1. Al<sub>2</sub>O<sub>3</sub>–crystalline HfWC<sub>2</sub> interface, with 4.5 interfacial O atoms per nm²: r2SCAN meta-GGA (remark: a learned potential made the glass; this method failed its lab check) effective work function 3.963 eV